Calculated properties

DFT-LDA run on monoclinic Al4PAs3 (Pm, #6) finished: formation energy = -0.49 eV per atom
MACE-MPA-0 (machine-learned potential) run on hexagonal Ti2NbSi3 (P-6m2, #187) finished: formation energy = -0.41 eV per atom